Computed values

* Co₂Pd₂Pt (#107): PBEsol lowest zone-center optical phonon frequency (negative if imaginary) 85.97 cm⁻¹
* barium carbide (#12): PBEsol lowest zone-center optical phonon frequency (negative if imaginary) 166.8 cm⁻¹, mean clamped-ion dielectric constant 3.719, long-wavelength refractive index n∞ averaged over polarisation directions 1.929
* diphosphorus trisulfide (#62): rev-vdW-DF2 lowest zone-center optical phonon frequency (negative if imaginary) -87.87 cm⁻¹, photon energy at which the absorption coefficient reaches 10 μm⁻¹ 1.722 eV, refractive index at a wavelength of 193 nm 1.721, extinction coefficient k at 193 nm 1.836
* MnC₁₈N₅H₁₆O₄ (#2), +4.5% axial strain along [001] at fixed cross-section: rVV10 lowest zone-center optical phonon frequency (negative if imaginary) 31.38 cm⁻¹
* HgHfN2 (P3m1): LDA lowest zone-center optical phonon frequency (negative if imaginary) -65.77 cm⁻¹
* CrCu2Pd (Fm-3m): PBEsol (remark: not the ground state) lowest zone-center optical phonon frequency (negative if imaginary) 167.6 cm⁻¹
* Na2InBiBr6 (R3): r2SCAN lowest zone-center optical phonon frequency (negative if imaginary) 36.25 cm⁻¹
* chromium disilicide (#123): PBEsol (remark: not the ground state) lowest zone-center optical phonon frequency (negative if imaginary) 208.5 cm⁻¹